First-principles data

When the reaction Al-O + NH3 → Al-NH2 + H-O of one molecule with one Al-O bond in a-Al$_2$O$_3$ (attack on the Al of an AlO5 unit at one 1.88 Å bond chosen for a low saddle point, leaving O shared by 3 Al at 94° and 131° to that bond) is calculated with PBE0-D3(BJ) on r2SCAN+rVV10 geometries (remark: barely checked against measurements; a learned potential made the glass; other bonds change too; probably about 0.2 eV too low, to judge by coupled cluster on molecules; the search is unsure in glasses with a metal; includes the molecule's move from another atom, where it may react more easily; the attacked bond doesn't fully break), the activation energy relative to the molecule's lowest-energy state next to the bond is 1.22 eV.

We ran r2SCAN+rVV10 on polar o-ZrO$_2$ with 6.25% of the cations replaced by Sc and 1.56% of the O sites left vacant as compensation (epitaxially strained to the (111) plane of the polar phase at +2% biaxial strain, in its own lowest-energy orientation, single Zr$_{30}$Sc$_2$O$_{63}$ SQS) and found that its volume per cation is 34.63 Å^3 and its average biaxial film stress σ$_f$ (compressive negative) is 5.8 GPa.

We ran r2SCAN+rVV10 on the etch step CF4(g) → CF3 (on 3 Mo) + F (on 3 Mo) (CF4 breaking its C-F bond) on (110)-oriented molybdenum with a clean surface (surface area of 1.12 nm² per cell) and found that its zero-point correction to the activation barrier from the adsorbed state is -0.08 eV, its zero-point correction to the apparent activation barrier, measured from the separated reactants is -0.07 eV, its ZPE contribution to the adsorption energy of the unreacted adsorbed state is 0.01 eV and its change in zero-point energy from the separated reactants to the product is -0.09 eV.

We ran PBEsol with a finer k-mesh on r2SCAN+rVV10 geometries on a shorted HfO$_2$-based FeCAP (Pca21 phase, (111) orientation) with NiSi$_2$(111) electrodes terminated by silicon (ferroelectric: 6 cation layers, single domain, electrodes: fluorite-type NiSi$_2$ strained to the ferroelectric, interfaces: abrupt, polarization reference: cubic fluorite) (remark: the same calculation in HSE06 missed its lab check; the electrode is strained by up to 6.5%) and found that its electron barrier Φ$_e$ at the interface with negative bound polarization charge is 1.04 eV, its n-type SBH (polarization into the interface) is 1.44 eV, its depth of the valence-band maximum below the electrode Fermi level (P away from the interface) is 3.36 eV and its hole barrier height for polarization directed toward the interface is 2.96 eV.

When a tetragonal PbTiO$_3$(001) thin film (space group P4mm) with platinum (001) top and bottom electrodes shorted together (17-cation-layer film, TiO$_2$ termination, biaxial epitaxial strain of -3%, fcc-Pt strained to the film lattice, abrupt monodomain model) is calculated with PBEsol with a finer k-mesh on r2SCAN+rVV10 geometries (remark: the same calculation in r2SCAN+rVV10 missed its lab check; includes any change in the interface's bonding), the change in electron barrier height on polarisation reversal (pointing away from the electrode minus towards it) is -0.18 eV.

We ran transition-state theory on optB88-vdW//r2SCAN+rVV10 on dichlorobis(cyclopentadienyl)hafnium adsorbed on a full inhibitor layer of aniline (bound by aniline → C6H6N* + ½ H2; 5.4 per nm²), less one molecule per cell, on clean (111) facet of Cu (A = 1.48 nm² per cell) (remark: not checked against measurements; with estimated vibrations) and found that its Arrhenius activation energy of molecular desorption at 250 °C is 0.72 eV, its log10(k$_{des}$/s⁻¹) for molecular desorption at 150 °C is 9.0, its log10(k$_{des}$/s⁻¹) for molecular desorption at 250 °C is 10.7 and its log10(k$_{des}$/s⁻¹) for molecular desorption at 350 °C is 11.8.

We ran RPBE on the Σ3 (111)[1-10] symmetric tilt grain boundary in bcc W (remark: not checked against measurements) and found that its separation energy is 4.44 J/m².

When an O atom (bonded to 1 In, 2 Ga and 1 Zn; 2.74 Å from the defect) at an O vacancy (charge +2; the missing O was bonded to 2 In and 2 Ga; nearest metals Ga at 2.2 Å, In at 2.3 Å, Ga at 2.3 Å, In at 2.7 Å and Zn at 3.0 Å) in amorphous InGaZnO4 is calculated with DFT-r2SCAN (remark: not checked against measurements; a learned potential made the glass; includes a lasting rearrangement of the glass; without the cell's charged background, about 0.2 eV higher per unit of positive charge; with the core hole its sign may differ), the O 1s binding energy shift without final-state effects, relative to the O average in the defect-free film is 0.19 eV and the O 1s binding energy shift without final-state effects, relative to the same atom in the absence of the defect is 0.27 eV.

When an isolated pair of neutral Ne and Zn atoms (lowest electronic state found, relative to the separate atoms) is calculated with scalar-relativistic r2SCAN (remark: not checked against measurements), the interaction energy ΔE$_{int}$ at 2.8 Å is 0.072 eV and the interaction energy ΔE$_{int}$ at 3 Å is 0.035 eV.

When a Hf atom (bonded to 4 N, and to N of the surface) of intact adsorbed Hf(NMe2)4 on amorphous Si$_3$N$_4$ with NH$_2$ and NH surface densities of 4.3 and 4.3 nm⁻², respectively (at a coverage of 0.86/nm²) is calculated with r2SCAN+rVV10 (remark: one small patch, and a learned potential made the glass; the surface is metastable, as it has a lower form; a bond of the surface opens), the smallest bonded Hf–N distance is 2.02 angstrom, the longest Hf–N bond is 2.36 angstrom, the Hf–N bond length to the surface is 2.33 angstrom and the perpendicular height above the outermost heavy atom of the adsorbate-free substrate is 1.5 angstrom.

When H scission step AlH$_3$(N(CH$_3$)$_3$)* → AlH$_2$(N(CH$_3$)$_3$)* + H* on the Al/Ir termination of IrAl(110) is calculated with optB88-vdW//rev-vdW-DF2 (remark: this method puts whole depositions too far uphill; a bond is so stretched that an adsorbate may be little more than its pieces), the energy of reaction with all species adsorbed separately is -0.15 eV.

We ran rev-vdW-DF2 on the Al-terminated Al$_3$Ta(110) surface with one Al atom at 1.1 Å depth replaced by S (relaxed S position: off-site) and found that its S height above the topmost atoms of the clean surface is 0.07 angstrom, its S displacement from the ideal lattice site is 1.12 angstrom, its minimum S–Al interatomic distance is 2.60 angstrom, its minimum S–Ta interatomic distance is 2.89 angstrom, its Bader effective charge of S is -1.38 e and its maximal displacement magnitude among host atoms is 0.14 angstrom.

We ran DFT-PBEsol on polar orthorhombic (Pca21) ZrO$_2$ with Ti on 6.25% of the cation sites ((111) film, biaxial strain ε = -1%, one quasi-random cation arrangement in a Zr$_{30}$Ti$_2$O$_{64}$ cell) (remark: not checked against measurements) and found that its a lattice parameter is 5.225 angstrom, its cell length b is 5.009 angstrom and its unit-cell parameter c is 5.036 angstrom.

When platinum on the aluminum site in ordered Ga$_{0.125}$Al$_{0.875}$N [Cm] (alloy with ordered site occupancy, 2a crystallographic site with 4 adjacent nitrogen atoms, 1.90 Å away on average, μ$_i$ set to the energy per atom of each pure element) is calculated with DFT-HSE06 (remark: a hybrid suits this metal reservoir poorly; not checked against measurements), the defect formation energy at the valence band maximum (q = -2) is 13.91 eV and the defect formation energy at the valence band maximum (q = -3) is 18.15 eV.

When gaseous C6H5Br (name: bromobenzene) is calculated with ωB97M-V//ωB97X-D3(BJ), the vertical IE is 9.03 eV and the adiabatic ionization potential is 8.84 eV.

When tetrakis(dimethylamido)hafnium adsorbed on a full inhibitor layer of acetic acid (bound by AcOH → C2H3O2* + ½ H2; 5.6 per nm²) on clean (100)-oriented TiN surface (A = 1.78 nm² per cell) is calculated with r2SCAN+rVV10 (remark: not checked against measurements; its electronic state is in doubt), the adsorption energy for molecular (undissociated) adsorption, negative if favorable is -0.57 eV.